Computed values

[PBEsol] hexagonal NbZrN₂ in P-6m2: lattice constant a = 3.041 Å, lattice constant c = 5.513 Å, density = 7.977 g/cm³, mean distance to the nearest neighbour = 2.215 Å, shortest distance between two atoms = 2.197 Å
[PBE] SiGeO4 in Cmmm, neutral Ge vacancy, 24-atom cell (remark: doubtful: the moment doesn't fit the electron count, so bands are partly filled on this k-mesh): net spin moment of the cell = 3.559 μB, largest spin moment on one atom = 0.383 μB
[PBEsol] MnFe2Ni3 in Pmmm, (110) surface, 4.0 Å film: mean distance to the nearest neighbour = 2.368 Å, distance between the film's outermost nuclei = 2.436 Å, shortest distance between two atoms = 2.349 Å
[PBEsol] Rb2AgInBr3Cl3 in Fmm2 (remark: doubtful: the cell and its end members may not have kept one structure): energy of mixing from Rb2AgInBr6 and Rb2AgInCl6 in the Fm-3m structure = 4.155 meV/atom
[r2SCAN+rVV10] rhombohedral ordered InP₀.₄As₀.₂Sb₀.₄(11-20) surface in R3m, 4.4 Å film (remark: doubtful: it includes the strain energy of another functional's geometry): surface energy = 0.50 J/m2
[TPSS] Mn2FeSi in Fm-3m, neutral Si vacancy, 32-atom cell, from the pure elements (remark: not the ground state; doubtful: it includes the strain energy of another functional's geometry): formation energy = 4.33 eV
[PW91] FeB (iron monoboride), (001)-oriented film, about 7 Å thick: net magnetic moment = 0.72 μB/atom
[r2SCAN] cubic Rh₂Sr in Fd-3m, neutral Cᵢ center, 24-atom cell: density of states within about 0.4 eV of the Fermi level = 0.883 states/eV per atom
[PBE] orthorhombic SrBr₂ (strontium dibromide) in Pnma, neutral Br_Sr center, 24-atom cell: mean outward shift of the defect site's first shell of neighbours = 0.092 Å, largest shift of a host atom = 0.411 Å
[PBE] tetragonal NiPdRuSi₆(100) surface in I4mm, 5.9 Å film: work function = 4.73 eV
[LDA] Ti2S3Se in P3m1, neutral Ti vacancy (next to 6 S), 24-atom cell, from the pure elements: formation energy = 5.73 eV
[HSE06@PBE] monoclinic ordered Hf₀.₇₅Zr₀.₂₅S₀.₂₅Se₁.₇₅ in Cm, nanosheet, 2 layers: electron affinity = 4.74 eV
[WC] hexagonal SnCu₃(0001) surface in P6₃/mmc, 4.3 Å film: density of states within about 0.2 eV of the Fermi level = 0.477 states/eV per atom
[SCAN] Ca2SnGe2 in P4/mbm, neutral Sn-on-Ca antisite, 30-atom cell: density of states within about 0.4 eV of the Fermi level = 0.396 states/eV per atom
[PBEsol] trigonal Al₆CuPt₂(10-10) surface in P-3m1, 3.6 Å film: calculated band gap = 0.00 eV
[rev-vdW-DF2] orthorhombic AgIrSi₂(100) surface in Pmn2₁, 7.1 Å film: work function = 4.83 eV